chalcopyrite AgAlS2 (space group I-42d) | MS2 | formation energy: -0.81 eV per atom
K2SrMgBi2 (space group P-4m2) | PBE0 | lowest optical phonon at the zone centre (negative if imaginary): 46.44 cm⁻¹
tetragonal Ni2AgGe (space group P4/mmm, no. 123) | hybrid DFT (HSE06) (remark: doubtful: it relaxed to a cell whose proportions differ from the given one's by over 8%) | calculated band gap: 0.00 eV
NaF (space group P63/mmc) | hybrid DFT (HSE06) | calculated smallest direct gap: 7.667 eV; vs experiment: NaF (Fm-3m): band gap 11.5 eV (approximate)
In2WO6 (space group P-31m) | DFT (r2SCAN) | volume: 11.8 Å³ per atom
trigonal KYTe2 (space group P-3m1, no. 164) | PBEsol on HSE06 bands + SOC | electron mobility at 300 K (mean over directions): 18.26 cm²/(V s) | electron mobility at 300 K (in the basal plane): 25.19 cm²/(V s) | electron mobility at 300 K (along c): 4.405 cm²/(V s) | hole mobility at 300 K (mean over directions): 61.50 cm²/(V s) | hole mobility at 300 K (in the basal plane): 83.39 cm²/(V s) | hole mobility at 300 K (along c): 17.72 cm²/(V s)
delta-Al3Ni2 (space group P-3m1), -1% uniaxial strain along [11-20] | DFT (r2SCAN) | mean transverse strain: 0.230 %
monoclinic Al2NP (space group Cm, no. 8), uniaxially strained by -3% along [100] | DFT (PBEsol) | volume: 14.4 Å³ per atom
hexagonal Rb2Ga2SiGe (space group P-6m2, no. 187), +2% (0001) biaxial strain | SCAN | energy relative to the unstrained cell: 8.568 meV/atom | mean in-plane stress, positive in tension: 2.290 GPa
tetragonal Rb5NaSOTe (space group P4mm, no. 99) | mBEEF | calculated smallest direct gap: 1.281 eV
orthorhombic K4NaLi3S2Se2 (space group Fmm2, no. 42) | DFT (PBEsol) | calculated band gap: 2.63 eV
monoclinic HfZrTaNbGe2 (space group C2/c, no. 15) | SevenNet-l3i5 (machine-learned potential) | transverse speed of sound in a polycrystal: 2.143 km/s | elastic Debye temperature: 271.1 K
orthorhombic CuZn2Ga (space group Pmm2, no. 25) | DFT-LDA | density of states within about 0.2 eV of the Fermi level: 0.224 states/eV per atom | mean Fermi velocity: 10.01 10⁵ m/s
tetragonal La2PdSn (space group P4/mmm, no. 123) | GAM | volume: 28.2 Å³ per atom
hexagonal Cu2AsTe (space group P-6m2, no. 187) | DFT (PBEsol) | bulk modulus: 103 GPa
orthorhombic SrCaMgPSb (space group Cmc2_1, no. 36), with the lattice vectors of SrCaMgAsSb | hybrid DFT (HSE06) | calculated band gap: 1.57 eV